With r²SCAN, we obtain for Ta_La in C-type lanthana (on the 24d site with 6 O neighbours at a mean 2.45 Å) a shortest Ta–O bond length, q = +2 of 1.99 angstrom and a displacement of Ta from the lattice site in charge state +2 of 0.03 angstrom.